Calculated properties

As2In5Sb3(11-20) surface in R-3m, film 6.1 angstroms in thickness by r2SCAN => work function 4.28 eV
HfInPtRh(100) surface in I-4m2, film 4.2 angstroms in thickness by v2-sregTM => work function 4.21 eV